Calculations on the (100) surface of LaAgCoGe2 (space group I-4m2) (8.4 Å film) with GGA-PBEsol yield a work function of 3.62 eV. Calculations on Hf2Zr3NbN6 (space group P2/m) with GGA-PBEsol yield a lattice constant a of 5.525 Å, a lattice constant b of 3.190 Å and a lattice constant c of 7.785 Å. With r²SCAN, we obtain for the (0001) facet of hexagonal-diamond Ge (hydrogen-terminated film, 13.2 Å thick) a surface energy relative to the bulk and H2 molecules of 0.286 J/m². With GGA-PBE, we obtain for the (10-10) facet of ordered Ta0.5Nb0.5C (space group R-3m) (3.7-Å-thick slab) a density of states within about 0.2 eV of the Fermi level of 0.488 states/eV per atom. With PW91, we obtain for Ge substituting for C in CO2 (space group P3121) (1 in 9) (remark: doubtful: it includes the strain energy of another functional's geometry) a substitution energy of -1.55 eV. With GGA-PBEsol, we obtain for a vanadium-for-titanium substitution (next to 3 C and 3 N) in HfTi2CN2 (space group P3m1) (V doping level: 12.5%) a density of states within about 0.4 eV of the Fermi level of 0.367 states/eV per atom. With HSE03, we obtain for ordered Sb2Se1.5Te1.5 (space group C2/m) a calculated smallest direct gap of 0.413 eV. Calculations on the (11-20) facet of PbAs2O6 (space group P-31m) (7.5-Å-thick slab) with RPBE yield an electron affinity of 4.22 eV.